| formula | symmetry | system | method | remark | result |
|---|---|---|---|---|---|
| GaAs | F$\bar{4}$3m | Se substituting for As at the As core of a 90° Shockley partial, Burgers vector 1/6⟨112⟩, line along ⟨110⟩, glide plane (111), core structure: glide set, with the double-period reconstruction, one defect per 16.0 Å of line | dielectric-dependent r2SCAN hybrid on r2SCAN geometries | the same calculation in r2SCAN missed its lab check in Si; includes the potential of a charged line, which depends on the cell | segregation energy from the bulk (charge state +1) to the dislocation core (charge state -1), Fermi level at mid-gap, sign chosen so that positive means attraction 0.56 eV |
| unsupported 6-cation-layer ZrO$_2$ ($\bar{1}$11) slab cleaved from the monoclinic P21/c phase | - | 2 H$_2$O adsorbed per face, 2 La for Zr and 1 O vacancy per 44 Å² cell, dopants in the second cation layer | PBEsol on r2SCAN+rVV10 geometries | not checked against measurements; sensitive to the arrangement of H | change in vacuum-level offset upon doping (face nearer the dopants minus far face) -0.42 eV |